r2SCAN meta-GGA run on Ir (space group Fm-3m), Ca diffusing by the vacancy mechanism, on Ir's site, paired with a vacancy of Ir (remark: this method missed its lab check on differences between solutes) finished: diffusion activation energy at the equilibrium vacancy concentration = 3.78 eV, activation energy of diffusion at a fixed vacancy concentration = 2.12 eV
r2SCAN meta-GGA run on RhAl (space group Pm-3m), Cr migration by the vacancy mechanism, on Rh's site, paired with a vacancy of Rh, rich limits set by the pure elements or spontaneous vacancies, ignoring other compounds (remark: this method missed its lab check; an upper bound; diffusion in real samples may be far faster) finished: activation energy of diffusion with equilibrium vacancies, Rh-rich = 5.33 eV, activation energy of diffusion with equilibrium vacancies, Al-rich = 3.55 eV